Simulation summary

[r²SCAN+rVV10] SiO₂(101) surface (α-cristobalite) bearing 4.9 OH/nm² as single silanols, reaction O-Sc(C5H5)2* + O3 → O-Sc(C5H5)(C5H5O3)* (oxidant's insertion; following O-H* + ScCp3 → O-Sc(C5H5)2* + CpH; the grafted Sc is bonded to one O and one OH of the surface), 1.63 nm² surface cell: distance between C and O at the transition state, the shorter of two bonds the reaction forms = 1.71 Å, distance between C and O at the transition state, the longer of two bonds the reaction forms = 2.66 Å, lower limit of the transition-state imaginary frequency = 232 1/cm
[rev-vdW-DF2] pristine m-HfO₂(001), ordered monolayer of the carboxylic acid C13H23F3O2 (R-COOH → RCOO* + H*, R = 12,12,12-trifluorododecyl, H* on a surface anion), grafting density 3.79 molecules/nm², 1 per simulation cell (remark: includes a rearrangement of the surface): number of gauche defects in the tails = 0 per cell, average number of bonds anchoring the adsorbate to the surface = 3 per molecule, average O(molecule)–Hf(surface) bond distance = 2.34 Å